First-principles data

formula & space group & system & theory & remark & result & measured \\
\hline
CO2 & C2221 & - & GGA-PBE & - & crystallographic density D_x 2.991 g/cm³; average nearest-neighbour interatomic distance 1.392 angstrom; a 3.941 angstrom; b-axis length 7.230 angstrom; unit cell dimension c 6.859 angstrom; mean distance between the carbon site and the 4 closest atoms 1.401 angstrom & CO2 (solid, Pa-3): density 1530 kg/m³ (194 K) \\
CGeSn4 & P3m1, No. 156 & - & r²SCAN & - & crystallographic density D_x 5.841 g/cm³; average nearest-neighbour interatomic distance 2.427 angstrom; a 4.175 angstrom; unit cell dimension c 10.54 angstrom; mean distance between the tin site and the 4 closest atoms 2.688 angstrom & - \\
sodium bismuth titanium oxide NaBiTi2O6 & P4mm, No. 99 & - & r²SCAN & doubtful: it relaxed to a cell whose proportions differ from the given one's by over 8% & hole effective mass (harmonic mean over directions) 1.536 m0 & - \\
yttrium scandium indium nitride YSc2In2N5 & R3m, No. 160 & R3m chemical order, 12% hetero-pairs & PET-OMat-S (machine-learned potential) & - & transverse sound velocity v_t of the polycrystalline aggregate 3.995 km s⁻¹; Debye temperature from elastic constants 565.5 K & - \\